{"formula": "ordered GaTeBr0.5I0.5", "sg": "Cm, No. 8", "xc": "r2SCAN+D3(BJ)", "electron effective mass m* [m_0]": 0.38}
{"formula": "SrLa2S2H4", "sg": "I4/mmm, No. 139", "xc": "SevenNet-0 (machine-learned potential)", "average volume per atom [A^3/atom]": 17.6}
{"formula": "VCuN", "sg": "P4/nmm, No. 129", "case": "12 GPa", "xc": "PBEsol+DMFT", "largest screened d-shell local moment in the paramagnetic phase [Bohr magnetons]": 0.207, "largest unscreened (instantaneous) d-shell local moment [Bohr magnetons]": 1.751, "quasi-particle mass in units of the bare band mass": 1.267}
{"formula": "Ge2Si", "sg": "I41/amd, No. 141", "case": "-1% (110) biaxial strain", "xc": "PBEsol on HSE06 bands + SOC", "directionally averaged hole mobility at 300 K [cm2/V·s]": 3933, "average hole drift mobility in the plane of strain at 300 K [cm2/V·s]": 4400}
{"formula": "SrClBr", "sg": "R-3m, No. 166", "case": "using the BaClBr cell parameters", "xc": "DD-RSH-CAM", "calculated band-gap energy [eV]": 7.30}
{"formula": "CsCa4P2As", "sg": "P4/mmm, No. 123", "xc": "r2SCAN", "density ρ [g/cm^3]": 2.542, "mean nearest-neighbor separation [Å]": 3.024, "unit-cell edge length a [Å]": 5.011, "unit-cell edge length c [Å]": 11.19, "⟨d⟩ from the Ca site to its 8 NNs [Å]": 3.241}
{"formula": "CuIn2PSe2", "sg": "I-4m2", "xc": "BLYP+SOC", "G_VRH [GPa]": 23.30, "Hill-averaged Young's modulus [GPa]": 59.61, "C11 [GPa]": 82.45, "C12 [GPa]": 18.93, "C13 [GPa]": 34.72, "C33 [GPa]": 63.77}
{"formula": "RhAg", "sg": "Pm-3m, No. 221", "xc": "MS-PBEl", "near-Fermi-level density of states (DOS, window half-width ≈ 0.2 eV) [states/eV per atom]": 0.885, "Fermi-surface average of vF [10⁵ m/s]": 4.204, "spin polarisation in the vicinity of the Fermi level [%]": -69.10, "largest local magnetic moment (spin contribution) [Bohr magnetons]": 1.075}
{"formula": "Sr2Ca2Zn2P2BiSb", "sg": "Cm, No. 8", "xc": "PBEsol", "incompressibility [GPa]": 44}
{"formula": "TiNb2Ga", "sg": "P42/mmc", "xc": "HSE06", "near-Fermi-level density of states (DOS, window half-width ≈ 0.2 eV) [states/eV per atom]": 0.867}
{"formula": "Ba3Al2Zn", "sg": "P4/mmm, No. 123", "xc": "HISS+SOC", "average volume per atom [A^3/atom]": 35.6}
{"formula": "ordered LiZn0.5Cd0.5InSe3", "sg": "P1, No. 1", "xc": "PBEsol", "remark": "doubtful", "average electronic part of the relative permittivity": 6.680, "direction-averaged n(0)": 2.585}